r2SCAN+rVV10 run on CCrHfN in Cm, substitutional iron on the chromium site, 1 in 8 (remark: doubtful: the moment doesn't fit the electron count, so bands are partly filled on this k-mesh) finished: net magnetic moment of the simulation cell (spin only) = 1.685 μB, highest spin magnetic moment among all atomic sites = 3.395 μB
r²SCAN run on CuPd₃ in Pm-3m finished: D(E) averaged from about 0.2 eV below to about 0.2 eV above EF = 0.969 states/eV per atom
HSE06 run on CGe₂Si₉ in Cm, substitutional phosphorus on the silicon site (site 3 of 5), 1 in 36 finished: calculated widest DOS gap near the Fermi level EF = 0.982 eV, calculated gap between the highest occupied and lowest unoccupied levels = 0.000 eV
vdW-DF3-opt1 run on Mo2GaC, (10-10) film, about 8 Å thick, with Sn for the outermost Ga finished: E_vac − EF = 4.47 eV
PET-MAD-S 1.6 (machine-learned potential) run on La₂Pd₄Sb₃Sc in C222, substitutional potassium on the lanthanum site, 1 in 6 finished: substitutional energy = 2.06 eV
SevenNet-0 (machine-learned potential) run on Ag₃CuLiZn₄ in Imm2 finished: formation enthalpy = -0.10 eV/atom
HSE06 run on MgZn2SSe2 in I-4m2 finished: calculated widest DOS gap near the Fermi level EF = 2.958 eV, calculated gap between the highest occupied and lowest unoccupied levels = 2.958 eV
PET-OMat-S (machine-learned potential) run on Zn4InPbSi2As8 in Amm2 finished: VRH shear modulus G = 27.55 GPa, Hill-averaged Young's modulus = 71.27 GPa, highest Gamma-point phonon wavenumber of the calculated cell = 382.2 cm⁻¹, ΔH_mix relative to Zn₂InSiAs₄ (I-42m) and Zn₂PbSiAs₄ (I-42m) = -4.579 meV per atom, Poisson's ratio (Hill) = 0.293, speed of sound (longitudinal, polycrystalline) = 4.228 km/s
r²SCAN run on Mo₂O₉Zn₃ in P2₁/m, substitutional titanium on the molybdenum site (site 2 of 2), 1 in 4 finished: highest spin magnetic moment among all atomic sites = 0.563 μB
r2SCAN+D3(BJ) run on CaP2O4H4 in C2/c, neutral P vacancy, 44-atom cell finished: mean outward NN displacement Δr around the defect = -0.728 Å, largest displacement of a host atom = 2.026 Å
r²SCAN run on Cd7S5Se2 in I-4m2 finished: a = 4.210 Å, c = 41.60 Å
PET-OMat-S (machine-learned potential) run on 1T-NbSe2 in P-3m1, Zn substituting for Nb, 1 in 9 (remark: doubtful: it includes the strain energy of another functional's geometry) finished: substitutional energy = 2.39 eV
LDA run on NbGe in P213, (001) surface, 7.6 Å film finished: calculated energy band gap = 0.00 eV
PBEsol run on In₂Pd₂Sc in P-3m1 finished: atomic volume = 19.5 Å3/atom
PBEsol run on Ge₄Pd₃ in R-3m, substitutional cadmium on the palladium site (next to 7 Ge and 1 Pd), 1 in 12 finished: substitutional energy = 1.71 eV
PBEsol run on MoNi₅ in P-62m finished: formation enthalpy = -0.06 eV/atom